We ran r2SCAN meta-GGA on Li2InPb in Fm-3m ((001) plane strained biaxially by +1%) and found that its V/N is 21 A^3/atom.
When SrSn2Si2 in P-3m1 (+0.75% uniaxial deformation along [0001]) is calculated with DFT (PBE), the V/N is 28 A^3/atom.